Simulation summary

HfZr₄O [C2/c] was studied in r2SCAN meta-GGA, where its mean Bader charge (Hf) equals -0.47 e, its mean Bader charge (Zr) equals 0.49 e and its mean Bader charge (O) equals -1.50 e. C₉H₁₄N₂O₂S [P-1] was studied in r2SCAN+rVV10, where its hole mass (at 5° from b) equals 3.8 m_e, its hole mass (at 15° from [101]) equals 8.2 m_e and its hole mass (at 22° from the normal to the bc plane) equals 13 m_e. WFeRh2 [I4/mmm] was studied in r2SCAN meta-GGA, where its mean Bader basin volume (W) equals 13.9 Å³, its mean Bader basin volume (Fe) equals 10.5 Å³ and its mean Bader basin volume (Rh) equals 15.4 Å³. Within r2SCAN meta-GGA, CaBi(BF₄)F₆ [P2₁/c] is found to have a bulk over shear modulus of 2.27, a longitudinal sound speed of 3.56 km/s, a transverse sound speed of 1.87 km/s, a mean sound speed of 2.09 km/s, a Debye temperature of 259 K and a minimum lattice thermal conductivity of 0.70 W/(m K).